Calculated properties

r2SCAN+rVV10 run on NiCuSn2 in Pmma, V_Ni×, 32-atom supercell finished: average DOS within approximately ±0.4 eV of the Fermi level = 0.449 states/eV per atom
PBEsol run on CaRhN in P4/mmm, C_N, site fraction 1/8 finished: average DOS within approximately ±0.4 eV of the Fermi level = 0.458 states/eV per atom